Relaxed structures from a DFT study of Y on Al's site at the threading mixed (a+c) dislocation in AlN (P63mc)

They can include metastable forms and reference structures, such as a clean host or a free molecule. Learned potentials proposed many of the starting structures, and made any amorphous part.

The defect in the dipole's cell (Al335N336Y, charge -2), relaxed in r2SCAN:
672
Lattice="18.421 -18.8895 1.8583 18.7425 18.8895 -2.6399 0 0 9.9566" pbc="T T T"
N 16.736 11.74 -1.464
N 22.906 11.656 -1.535
Al 27.494 7.228 -1.395
N 19.848 11.7 -1.413
Al 25.944 9.849 -1.258
N 21.587 14.377 -1.262
N 15.406 14.491 -1.26
Al 13.51 9.95 -1.166
N 18.521 14.424 -1.213
Al 24.439 7.206 -1.074
Al 26.072 4.574 -1.042
Al 15.115 7.212 -1.003
Al 22.88 9.872 -0.991
Al 24.47 12.518 -1.006
N 20.414 17.105 -0.952
Al 18.261 7.222 -0.884
Al 21.369 7.206 -0.908
Al 16.662 9.93 -0.938
Al 19.791 9.901 -0.884
Al 15.169 12.662 -0.909
N 17.335 17.17 -0.931
Al 27.883 2.018 -0.782
Al 16.833 4.522 -0.8
Al 19.956 4.524 -0.772
Al 23.035 4.522 -0.845
Al 18.311 12.609 -0.775
Al 21.415 12.572 -0.808
Al 31.39 1.27 -0.679
Al 24.836 1.849 -0.689
Al 34.516 1.025 -0.612
Al 18.673 1.825 -0.584
Al 21.759 1.823 -0.613
Al 16.993 15.341 -0.557
Al 20.096 15.289 -0.551
Al 26.668 -0.821 -0.438
N 31.886 4.688 -0.268
Al 18.916 18.014 -0.249
Al 9.445 0.454 -0.07
Al 33.42 3.714 -0.072
N 7.097 4.407 -0.014
Al 28.685 -3.53 0.109
Al 6.56 0.777 0.062
Al 3.506 0.869 0.075
N 30.544 -4.242 0.222
Al 13.179 -3.683 0.243
N 8.831 7.079 0.293
Al 5.434 3.535 0.393
N 28.999 4.625 0.352
N 10.396 9.875 0.423
Al 30.42 -6.131 0.53
N 10.38 4.261 0.481
N 27.449 7.241 0.486
N 8.73 -4.673 0.648
Al 8.624 3.434 0.603
N 11.968 7.105 0.644
N 25.907 9.875 0.627
Al 11.772 -6.38 0.722
Al 7.194 6.202 0.697
N 7.182 -7.282 0.805
Al 30.573 3.83 0.759
N 26.059 4.556 0.839
N 24.42 7.209 0.813
N 13.533 9.92 0.751
Al 29.029 6.381 0.909
N 15.133 7.189 0.91
N 22.859 9.888 0.901
N 24.424 12.557 0.882
Al 10.261 -9.029 0.992
Al 10.282 -3.881 1.017
N 32.671 -1.544 0.971
N 13.678 4.409 0.961
N 23.041 4.512 1.047
Al 10.366 6.125 1.037
N 18.272 7.213 1.02
N 21.368 7.204 0.988
N 16.673 9.931 0.971
N 19.787 9.909 1.016
N 15.17 12.67 0.999
Al 32.222 -3.433 1.058
N 27.921 1.946 1.103
N 16.853 4.498 1.107
N 19.97 4.511 1.128
Al 27.479 8.995 1.055
N 18.3 12.627 1.129
N 21.386 12.599 1.089
Al 8.752 -6.422 1.218
N 5.839 -4.581 1.181
N 31.391 1.422 1.219
N 24.849 1.829 1.208
Al 11.939 8.975 1.181
N 29.56 -0.563 1.315
N 34.507 1.056 1.289
N 12.498 1.612 1.328
N 15.599 1.766 1.312
N 18.69 1.806 1.318
N 21.774 1.808 1.286
Al 25.989 6.34 1.317
Al 13.526 11.775 1.346
N 20.049 15.328 1.345
N 16.95 15.378 1.333
Al 27.635 3.737 1.399
Al 13.558 6.264 1.413
Al 24.414 8.981 1.381
N 7.804 -1.974 1.507
N 20.502 -0.901 1.518
N 23.577 -0.894 1.488
N 26.637 -0.832 1.454
Al 12.157 3.445 1.537
Al 22.93 6.308 1.547
Al 15.08 9.029 1.458
N 4.743 -1.837 1.619
N 11.317 -1.335 1.636
N 14.344 -0.993 1.637
N 17.425 -0.914 1.565
Al 34.276 -0.791 1.65
Al 24.614 3.634 1.634
Al 16.714 6.322 1.597
Al 19.838 6.318 1.636
Al 18.221 9.024 1.589
Al 21.334 8.994 1.562
Al 16.691 11.744 1.622
Al 22.917 11.652 1.555
N 18.875 18.06 1.647
N 22.328 -14.389 1.717
N 19.218 -14.331 1.739
Al 7.396 -3.754 1.743
N 19.221 -3.609 1.745
N 22.303 -3.613 1.708
N 25.405 -3.592 1.736
Al 15.318 3.589 1.715
Al 21.545 3.616 1.747
Al 19.832 11.694 1.667
Al 15.258 14.492 1.722
Al 31.321 -0.537 1.77
N 9.416 0.484 1.793
Al 26.451 0.99 1.847
Al 18.447 3.62 1.772
N 33.395 3.789 1.799
Al 21.559 14.359 1.82
N 16.162 -14.261 1.903
N 20.933 -11.687 1.876
N 24.076 -11.744 1.926
N 22.54 -9.025 1.925
N 20.925 -6.317 1.866
N 24.044 -6.328 1.888
N 16.164 -3.631 1.865
Al 23.358 0.92 1.918
Al 29.541 1.314 1.882
Al 18.46 14.407 1.851
Al 18.853 -17.968 1.966
N 17.838 -11.642 1.984
N 19.426 -8.991 1.96
N 25.682 -9.044 2.036
N 17.836 -6.306 1.962
N 27.194 -6.292 2.039
Al 4.411 -3.646 1.998
N 28.537 -3.478 1.959
N 6.567 0.815 1.952
Al 14.123 0.839 2.01
N 3.522 0.897 1.974
Al 17.189 0.904 1.987
Al 20.27 0.912 1.964
Al 33.029 2.005 2.041
N 16.343 -8.977 2.141
N 13.152 -3.759 2.109
Al 25.168 -1.768 2.149
Al 28.251 -1.641 2.14
Al 17.287 17.129 2.141
Al 20.374 17.078 2.12
Al 20.737 -15.296 2.225
N 14.777 -6.341 2.193
Al 19.003 -1.798 2.2
Al 22.081 -1.798 2.161
Al 11.175 0.524 2.179
Al 17.674 -15.247 2.314
N 14.774 -11.603 2.266
Al 15.938 -1.821 2.283
Al 9.486 -1.478 2.337
Al 6.352 -1.02 2.289
N 5.453 3.567 2.3
Al 22.474 -12.619 2.427
N 30.412 -6.261 2.411
Al 20.791 -4.506 2.363
Al 23.891 -4.501 2.365
Al 12.896 -1.97 2.401
Al 3.254 -0.924 2.352
Al 19.377 -12.579 2.461
Al 20.981 -9.904 2.511
Al 24.1 -9.935 2.546
N 13.27 -8.975 2.464
Al 19.399 -7.2 2.523
Al 22.497 -7.214 2.481
Al 17.729 -4.505 2.452
Al 27.018 -4.441 2.477
N 8.635 3.433 2.493
N 30.431 3.73 2.532
Al 17.901 -9.879 2.627
Al 25.636 -7.206 2.572
N 11.721 -6.348 2.601
N 7.214 6.21 2.605
Al 16.321 -12.534 2.659
N 11.731 -11.601 2.688
Al 27.242 -9.96 2.731
Al 16.344 -7.203 2.7
Al 14.716 -4.553 2.66
Al 8.194 1.594 2.654
Al 5.114 1.74 2.664
Al 2.032 1.801 2.674
Al 28.793 -7.152 2.828
N 10.155 -3.667 2.786
Al 31.969 4.613 2.841
N 28.964 6.357 2.79
N 8.826 8.891 2.788
Al 14.844 -9.857 2.895
N 10.211 -9.001 2.872
Al 30.331 -4.376 2.932
N 27.43 8.975 2.939
Al 13.3 -7.214 3.024
N 32.146 -3.452 3.004
Al 7.096 4.369 3.049
N 10.419 6.115 2.96
Al 13.302 -12.487 3.065
N 8.697 -6.367 3.096
Al 11.71 -4.561 3.117
N 11.974 8.947 3.099
N 25.933 6.313 3.203
N 13.556 11.795 3.247
Al 11.792 -9.863 3.284
N 27.531 3.676 3.263
N 13.59 6.241 3.323
N 24.377 8.967 3.27
N 12.144 3.447 3.431
N 22.89 6.286 3.441
Al 8.798 7.072 3.356
N 15.103 9.022 3.367
N 22.905 11.656 3.444
Al 10.269 -7.257 3.466
N 34.23 -0.767 3.531
N 24.546 3.602 3.526
Al 29.11 4.604 3.478
N 16.714 6.304 3.501
N 19.816 6.301 3.536
N 18.223 9.022 3.492
N 21.318 8.987 3.458
Al 10.353 9.869 3.501
N 16.711 11.766 3.529
N 7.297 -3.669 3.608
N 31.291 -0.542 3.64
N 15.3 3.564 3.622
N 21.496 3.587 3.646
Al 10.423 4.298 3.566
Al 27.496 7.225 3.584
N 19.844 11.703 3.566
N 26.392 0.966 3.747
N 18.413 3.594 3.676
Al 11.953 7.13 3.706
Al 25.945 9.848 3.721
N 21.593 14.378 3.713
N 15.46 14.574 3.653
Al 8.847 -4.632 3.766
N 23.3 0.889 3.819
N 29.501 1.288 3.766
Al 13.5 9.968 3.815
N 18.54 14.432 3.753
N 18.865 -17.94 3.867
Al 7.228 -7.266 3.903
N 4.346 -3.599 3.888
N 14.097 0.801 3.905
N 17.152 0.868 3.886
N 20.222 0.879 3.865
N 33.016 2.043 3.917
Al 26.071 4.575 3.935
Al 24.438 7.207 3.904
N 28.184 -1.655 4.023
Al 32.61 -1.705 4.024
Al 13.655 4.46 4.023
Al 15.112 7.218 3.975
Al 16.65 9.946 4.04
Al 22.879 9.873 3.987
Al 24.47 12.518 3.972
N 20.421 17.109 4.022
N 20.752 -15.27 4.127
N 18.954 -1.832 4.099
N 22.026 -1.828 4.062
N 25.106 -1.794 4.051
N 11.157 0.552 4.054
Al 23.033 4.524 4.132
Al 18.257 7.227 4.094
Al 21.367 7.207 4.07
Al 19.787 9.904 4.094
Al 15.13 12.741 4.064
N 17.354 17.193 4.05
N 17.676 -15.219 4.207
N 15.893 -1.861 4.179
N 9.43 -1.378 4.238
N 6.297 -0.965 4.191
Al 27.877 2.014 4.188
Al 16.832 4.524 4.178
Al 19.953 4.526 4.206
Al 18.307 12.619 4.2
Al 21.414 12.574 4.169
N 22.481 -12.601 4.329
Al 5.847 -4.602 4.279
N 17.677 -4.535 4.344
N 20.739 -4.533 4.261
N 23.822 -4.529 4.266
N 12.876 -2.025 4.279
N 3.205 -0.876 4.25
Al 34.475 0.973 4.348
Al 31.374 1.242 4.283
Al 24.824 1.857 4.286
N 19.372 -12.561 4.356
N 20.968 -9.9 4.41
N 19.365 -7.212 4.418
N 22.47 -7.229 4.383
N 26.884 -4.486 4.35
Al 29.556 -0.533 4.428
Al 12.5 1.684 4.399
Al 15.584 1.8 4.387
Al 18.67 1.827 4.394
Al 21.752 1.826 4.365
Al 20.111 15.293 4.424
Al 17.047 15.36 4.424
N 16.305 -12.51 4.544
N 17.875 -9.873 4.519
N 24.099 -9.939 4.452
N 25.613 -7.234 4.481
N 14.65 -4.59 4.543
Al 26.606 -0.79 4.539
N 8.145 1.656 4.544
Al 17.372 -17.033 4.595
N 16.296 -7.217 4.588
Al 7.748 -2.047 4.606
Al 17.409 -0.888 4.643
Al 20.481 -0.883 4.597
Al 23.552 -0.873 4.569
N 1.991 1.845 4.572
N 5.076 1.787 4.563
N 28.749 -7.252 4.728
N 29.856 -4.556 4.663
Al 4.706 -1.868 4.696
Al 11.287 -1.213 4.731
Al 14.331 -0.949 4.714
N 31.88 4.666 4.706
Al 18.936 18.025 4.732
Al 19.248 -14.372 4.822
Al 22.345 -14.42 4.791
N 14.804 -9.861 4.781
Al 19.206 -3.593 4.827
Al 22.273 -3.598 4.787
Al 25.344 -3.569 4.826
N 13.26 -12.493 4.941
N 13.241 -7.241 4.907
Al 20.918 -6.305 4.943
Al 28.418 -3.49 4.884
Al 9.443 0.455 4.909
Al 33.418 3.692 4.901
Al 16.215 -14.311 4.995
Al 24.071 -11.754 4.996
Al 20.946 -11.701 4.954
Al 19.438 -8.991 5.042
Al 22.537 -9.021 5
Al 17.842 -6.295 5.046
Al 24.027 -6.309 4.958
N 11.624 -4.641 4.984
Al 16.163 -3.605 4.952
Al 6.556 0.777 5.04
N 7.095 4.406 4.964
Al 17.872 -11.661 5.071
Al 25.667 -9.037 5.102
Al 27.169 -6.25 5.096
Al 3.498 0.867 5.053
N 11.745 -9.882 5.165
Al 16.371 -8.979 5.231
Al 13.178 -3.683 5.222
N 10.211 -7.287 5.345
Al 14.798 -6.324 5.288
N 29.024 4.604 5.338
N 8.829 7.077 5.274
Al 14.83 -11.63 5.361
Al 30.279 -6.181 5.414
Al 5.431 3.535 5.372
N 10.384 9.866 5.418
N 10.381 4.261 5.46
N 27.456 7.234 5.463
Al 13.314 -8.992 5.559
N 8.73 -4.674 5.626
Al 8.623 3.434 5.582
N 11.969 7.105 5.623
N 25.909 9.872 5.605
Al 11.771 -6.38 5.701
Al 7.192 6.201 5.677
N 13.539 9.929 5.73
Al 11.792 -11.634 5.788
N 7.182 -7.282 5.783
Al 30.594 3.768 5.755
N 26.06 4.557 5.816
N 24.421 7.208 5.791
N 32.747 -1.445 5.925
N 13.678 4.41 5.939
Al 29.037 6.366 5.883
N 15.133 7.191 5.887
N 16.672 9.936 5.948
N 22.86 9.886 5.879
N 24.427 12.555 5.859
Al 10.262 -9.03 5.97
Al 10.282 -3.881 5.995
N 23.039 4.514 6.025
Al 10.367 6.126 6.016
N 18.271 7.215 5.998
N 21.368 7.204 5.966
Al 27.482 8.99 6.032
N 19.789 9.907 5.994
N 15.175 12.725 5.977
N 27.918 1.949 6.077
N 16.852 4.498 6.085
N 19.969 4.512 6.106
N 18.311 12.631 6.105
N 21.392 12.598 6.067
Al 8.752 -6.423 6.196
N 5.841 -4.58 6.159
N 31.368 1.493 6.171
N 24.839 1.841 6.185
Al 11.943 8.979 6.155
N 29.56 -0.532 6.308
N 34.513 1.099 6.253
N 12.498 1.613 6.307
N 15.599 1.766 6.29
N 18.689 1.807 6.296
N 21.769 1.81 6.265
Al 25.991 6.34 6.295
Al 13.517 11.798 6.303
N 20.083 15.331 6.324
N 17.053 15.391 6.328
Al 32.517 -3.278 6.365
N 26.588 -0.782 6.429
Al 27.638 3.738 6.369
Al 13.559 6.265 6.391
Al 15.081 9.031 6.434
Al 24.415 8.98 6.359
N 17.33 -16.993 6.488
N 7.805 -1.973 6.485
N 17.422 -0.914 6.543
N 20.496 -0.901 6.498
N 23.561 -0.889 6.468
Al 12.156 3.446 6.515
Al 22.93 6.309 6.525
Al 21.335 8.993 6.54
Al 22.92 11.649 6.532
N 4.746 -1.836 6.596
N 11.317 -1.335 6.614
N 14.343 -0.993 6.616
Al 34.327 -0.731 6.639
Al 24.613 3.641 6.614
Al 16.714 6.322 6.574
Al 19.837 6.319 6.614
Al 18.221 9.025 6.565
Al 19.837 11.691 6.643
Al 16.692 11.75 6.581
N 18.911 18.072 6.629
N 22.325 -14.391 6.695
N 19.211 -14.339 6.717
Al 7.398 -3.755 6.72
N 19.215 -3.61 6.725
N 22.285 -3.613 6.69
N 25.353 -3.583 6.731
N 28.314 -3.347 6.716
Al 31.337 -0.524 6.725
Al 15.318 3.59 6.693
Al 21.544 3.617 6.725
N 20.92 -6.318 6.844
N 16.161 -3.631 6.844
N 9.417 0.485 6.772
Al 26.439 1.019 6.834
Al 18.446 3.621 6.751
N 33.391 3.805 6.777
Al 18.518 14.402 6.842
Al 21.579 14.356 6.801
Al 15.413 14.521 6.805
Al 18.837 -17.977 6.942
N 16.157 -14.271 6.879
N 20.93 -11.69 6.854
N 24.075 -11.744 6.905
N 19.424 -8.994 6.939
N 22.538 -9.026 6.904
N 17.833 -6.308 6.941
N 24.034 -6.326 6.866
N 6.567 0.816 6.93
Al 20.268 0.912 6.943
Al 23.354 0.924 6.898
Al 29.539 1.329 6.872
N 17.835 -11.646 6.962
N 25.682 -9.041 7.014
N 27.185 -6.259 7.017
Al 4.415 -3.645 6.974
Al 14.123 0.839 6.989
N 3.523 0.9 6.951
Al 17.188 0.904 6.966
Al 33.029 2.024 7.026
N 16.342 -8.98 7.119
N 13.151 -3.759 7.088
Al 22.075 -1.797 7.142
Al 25.155 -1.758 7.13
Al 28.195 -1.586 7.068
Al 17.335 17.146 7.125
Al 20.396 17.079 7.103
Al 20.733 -15.299 7.202
N 14.772 -11.611 7.245
N 14.776 -6.342 7.172
Al 19 -1.799 7.18
Al 11.176 0.525 7.157
Al 17.664 -15.262 7.287
N 30.381 -6.301 7.345
Al 20.783 -4.508 7.344
Al 15.937 -1.821 7.262
Al 9.486 -1.478 7.316
Al 6.354 -1.019 7.267
Al 3.261 -0.922 7.329
N 5.455 3.57 7.279
Al 19.374 -12.584 7.438
Al 22.473 -12.62 7.405
N 13.27 -8.978 7.442
Al 17.726 -4.506 7.431
Al 23.871 -4.503 7.35
Al 27.01 -4.393 7.441
Al 12.895 -1.97 7.38
Al 20.979 -9.906 7.489
Al 24.1 -9.933 7.523
Al 19.397 -7.202 7.501
Al 22.494 -7.217 7.458
Al 25.637 -7.196 7.538
N 8.636 3.436 7.471
N 30.432 3.739 7.536
Al 16.319 -12.542 7.636
Al 17.899 -9.883 7.605
N 11.721 -6.349 7.579
Al 14.715 -4.554 7.639
Al 8.195 1.596 7.632
Al 5.116 1.742 7.643
N 7.218 6.219 7.586
N 11.734 -11.607 7.666
Al 27.235 -9.963 7.716
Al 16.342 -7.206 7.678
Y 30.318 -4.062 7.684
Al 2.036 1.805 7.652
Al 28.789 -7.151 7.791
N 10.156 -3.668 7.764
Al 31.967 4.627 7.822
N 28.961 6.362 7.765
Al 14.842 -9.862 7.873
N 10.213 -9.004 7.851
N 10.42 6.12 7.938
N 27.43 8.976 7.916
Al 13.299 -12.505 8.04
Al 13.3 -7.217 8.002
Al 7.099 4.375 8.028
N 8.699 -6.369 8.074
Al 11.711 -4.563 8.095
N 11.981 8.955 8.072
N 32.539 -3.189 8.247
N 27.528 3.672 8.237
N 25.933 6.312 8.182
N 24.378 8.966 8.248
N 13.592 11.773 8.227
Al 11.794 -9.868 8.262
N 13.589 6.242 8.302
Al 8.806 7.087 8.335
N 15.111 9.014 8.345
Al 10.27 -7.259 8.444
N 12.144 3.449 8.409
Al 29.099 4.614 8.449
N 22.891 6.284 8.42
N 21.321 8.985 8.436
N 34.329 -0.668 8.526
N 24.55 3.597 8.507
Al 10.422 4.301 8.544
N 16.716 6.301 8.48
N 19.818 6.298 8.514
N 18.231 9.013 8.469
Al 10.384 9.915 8.473
N 7.302 -3.669 8.585
N 31.347 -0.491 8.596
N 15.3 3.564 8.6
N 21.499 3.585 8.624
Al 8.85 -4.633 8.744
N 26.412 0.955 8.737
N 18.415 3.592 8.654
Al 11.952 7.135 8.683
N 18.867 -17.93 8.844
N 20.227 0.878 8.844
N 23.31 0.885 8.799
N 29.515 1.304 8.758
Al 7.23 -7.269 8.88
N 4.359 -3.599 8.865
N 14.098 0.802 8.884
N 17.154 0.868 8.865
N 33.032 2.07 8.909
N 22.045 -1.829 9.043
N 25.149 -1.797 9.034
N 28.274 -1.697 8.99
Al 32.749 -1.55 9.042
N 11.158 0.552 9.032
Al 13.655 4.46 9
N 20.753 -15.266 9.104
N 18.962 -1.832 9.078
N 17.677 -15.207 9.181
N 20.76 -4.53 9.243
N 15.897 -1.861 9.158
N 9.433 -1.379 9.217
N 6.304 -0.965 9.169
N 3.219 -0.874 9.229
N 19.374 -12.557 9.334
N 22.484 -12.597 9.307
Al 5.855 -4.604 9.257
N 17.685 -4.534 9.324
N 23.881 -4.525 9.255
N 12.878 -2.025 9.258
N 20.971 -9.896 9.388
N 24.105 -9.931 9.43
N 19.37 -7.209 9.397
N 22.481 -7.224 9.361
N 27.09 -4.455 9.382
Al 29.6 -0.519 9.39
Al 12.501 1.684 9.377
Al 15.585 1.8 9.365
N 16.306 -12.505 9.522
N 17.877 -9.87 9.497
N 25.639 -7.219 9.454
N 14.653 -4.589 9.522
Al 23.578 -0.879 9.547
N 8.148 1.657 9.523
N 5.081 1.789 9.542
Al 17.38 -17.016 9.572
N 27.263 -9.969 9.631
N 16.299 -7.215 9.566
Al 7.752 -2.048 9.585
Al 17.414 -0.889 9.621
Al 20.493 -0.886 9.576
N 2.003 1.851 9.551
N 28.834 -7.144 9.718
Al 4.715 -1.869 9.675
Al 11.29 -1.213 9.71
Al 14.334 -0.948 9.692
Al 19.25 -14.367 9.8
Al 22.347 -14.417 9.77
N 14.805 -9.857 9.758
Al 19.218 -3.593 9.805
Al 22.304 -3.599 9.765
Al 25.435 -3.571 9.798
N 13.26 -12.485 9.917
Al 20.948 -11.698 9.933
N 13.242 -7.239 9.885
Al 20.925 -6.304 9.922
Al 24.041 -6.309 9.939
Al 16.167 -3.605 9.93
Al 16.216 -14.305 9.974
Al 17.874 -11.658 10.049
Al 24.073 -11.749 9.975
Al 19.44 -8.989 10.02
Al 22.541 -9.018 9.979
Al 17.845 -6.294 10.025
N 11.625 -4.64 9.963
N 11.745 -9.88 10.143
Al 25.671 -9.028 10.083
Al 27.192 -6.258 10.089
Al 16.372 -8.977 10.208
Al 14.83 -11.626 10.337
N 10.211 -7.286 10.323
Al 14.8 -6.323 10.266
Al 13.314 -8.99 10.537
Al 11.791 -11.631 10.765
N 17.357 -16.964 11.471
